Simulation summary

Al substituting for Ru at the Σ9 (221)[1-10] symmetric tilt grain boundary in CsCl-type RuAl (1.25 solute atoms per nm²) was studied in r2SCAN + Landauer transport (remark: this method missed its lab check on pure metals' clean boundaries; may not be converged), where its specific resistance added to the clean boundary's equals 0.262 fΩ m², its specific resistance equals 1.11 fΩ m², its mean electron reflection probability equals 60.5 % and its Landauer conductance per area equals 0.5441 ×10¹⁵ S/m².

Within LAK + Landauer transport, S at the Σ11 (332)[1-10] symmetric tilt grain boundary in fcc Cu (interstitial, 0.83 solute atoms per nm²) (remark: the same calculation in r2SCAN missed its lab check on pure metals' clean boundaries; may not be converged) is found to have a specific resistance added to the clean boundary's of 0.099 fΩ m², a specific resistance of 0.285 fΩ m², a mean electron reflection probability of 24.2 % and a Landauer conductance per area of 0.8486 ×10¹⁵ S/m².

Ti at the coherent twin boundary of a Σ3 (111)[1-10] symmetric tilt bicrystal of fcc Rh (substituting for Rh, 5.33 solute atoms per nm²) was studied in PBEsol + Landauer transport (remark: the same calculation in r2SCAN missed its lab check on pure metals' clean boundaries; may not be converged), where its specific resistance added to the clean boundary's equals 0.23 fΩ m², its specific resistance equals 0.308 fΩ m², its mean electron reflection probability equals 40.4 % and its Landauer conductance per area equals 1.311 ×10¹⁵ S/m².

O segregated to the Σ11 (113)[1-10] symmetric tilt GB in face-centred cubic Ir (substituting for Ir, 2.72 solute atoms per nm²) was studied in r2SCAN + Landauer transport (remark: this method missed its lab check on pure metals' clean boundaries), where its specific resistance added to the clean boundary's equals 0.181 fΩ m², its specific resistance equals 0.468 fΩ m², its mean electron reflection probability equals 48.8 % and its Landauer conductance per area equals 1.043 ×10¹⁵ S/m².

Within r2SCAN + Landauer transport, substitutional Mg on Co sites at the Σ11 (113)[1-10] STGB in fluorite CoSi₂ (2.13 solute atoms per nm²) (remark: this method missed its lab check on pure metals' clean boundaries; may not be converged) is found to have a specific resistance added to the clean boundary's of -0.29 fΩ m², a specific resistance of 1.70 fΩ m², a mean electron reflection probability of 57.6 % and a Landauer conductance per area of 0.3396 ×10¹⁵ S/m².

the asymmetric 52.2° Σ75 (3 -4 0)/(2 -11 10) grain boundary of CsCl-type NiAl with interstitial carbon (site ranked 98 of 108 from the most stable by a learned potential, 0.81 solute atoms per nm²) was studied in PBEsol + Landauer transport (remark: the same calculation in r2SCAN missed its lab check on pure metals' clean boundaries; may depend on the cell's size; may not be converged), where its specific resistance added to the clean boundary's equals 0.121 fΩ m², its specific resistance equals 0.810 fΩ m², its mean electron reflection probability (incident from the (3 -4 0) grain) equals 45.4 %, its mean electron reflection probability (incident from the (2 -11 10) grain) equals 45.8 % and its Landauer conductance per area equals 0.5627 ×10¹⁵ S/m².

the bcc Mo Σ3 (111)[1-10] symmetric tilt GB with Zn at the boundary (substituting for Mo, 5.82 solute atoms per nm²) was studied in LAK + Landauer transport (remark: the same calculation in r2SCAN missed its lab check on pure metals' clean boundaries; the solute changed the boundary's structure; the functionals differ widely on the added resistance; may not be converged; the boundary changed form in its last relaxation), where its specific resistance added to the clean boundary's equals 0.158 fΩ m², its specific resistance equals 0.965 fΩ m², its mean electron reflection probability equals 52.9 % and its Landauer conductance per area equals 0.5479 ×10¹⁵ S/m².

Within r2SCAN + Landauer transport, the hcp Ru (11-21)[1-100] symmetrical tilt grain boundary containing C (interstitial, 1.19 solute atoms per nm²) (remark: this method missed its lab check on pure metals' clean boundaries) is found to have a specific resistance added to the clean boundary's of 0.075 fΩ m², a specific resistance of 0.471 fΩ m², a mean electron reflection probability of 42.5 % and a Landauer conductance per area of 0.9014 ×10¹⁵ S/m².

Within PBEsol + Landauer transport, Cu substituting for Al at the Σ3 (112)[1-10] symmetric tilt grain boundary in L12 Al3Sc (1.22 solute atoms per nm²) (remark: the same calculation in r2SCAN missed its lab check on pure metals' clean boundaries; the solute hardly binds there; the solute's site lies off the boundary plane; may not be converged) is found to have a specific resistance added to the clean boundary's of 0.2 fΩ m², a specific resistance of 1.93 fΩ m², a mean electron reflection probability of 52.2 % and a Landauer conductance per area of 0.2699 ×10¹⁵ S/m².

the C54 TiSi₂ (131) twin boundary with interstitial fluorine (1.37 solute atoms per nm², with a the shortest axis and c the longest) was studied in PBEsol + Landauer transport (remark: the same calculation in r2SCAN missed its lab check on pure metals' clean boundaries; may not be converged), where its specific resistance added to the clean boundary's equals -0.050 fΩ m², its specific resistance equals 1.87 fΩ m², its mean electron reflection probability equals 53.8 % and its Landauer conductance per area equals 0.2882 ×10¹⁵ S/m².

the (101) twin boundary in MnP-type NiSi with interstitial carbon (0.99 solute atoms per nm²) was studied in PBEsol + Landauer transport (remark: the same calculation in r2SCAN missed its lab check on pure metals' clean boundaries; a lower structure may exist; may not be converged), where its specific resistance added to the clean boundary's equals -0.34 fΩ m², its specific resistance equals 1.27 fΩ m², its mean electron reflection probability equals 44.5 % and its Landauer conductance per area equals 0.3507 ×10¹⁵ S/m².